Computed values

Task: estimate the HSE06 hybrid DFT result for a sheet of GeSe.
Answer: calculated band gap 1.67 eV

Q: What does r2SCAN meta-GGA give for the (0001) face of hcp Gd (5.8 Å film) (remark: doubtful)?
A: The density of states within about 0.2 eV of the Fermi level is 1.393 states/eV per atom and the spin polarisation near the Fermi level is 51.86 %.

Q: What does GGA-PBE give for the (100) face of ordered NiGe<sub>0.5</sub>Si<sub>0.5</sub> [Pmn2<sub>1</sub>] (6.8 Å film)?
A: The mean distance to the nearest neighbour is 2.295 Å, the distance between the film's outermost nuclei is 5.183 Å and the shortest distance between two atoms is 2.246 Å.

Task: estimate the r2SCAN meta-GGA result for the (010) face of SiGe<sub>2</sub>N<sub>4</sub> [P2<sub>1</sub>/m] (4.5 Å film).
Answer: mean distance to the nearest neighbour 1.726 Å, distance between the film's outermost nuclei 3.714 Å and shortest distance between two atoms 1.613 Å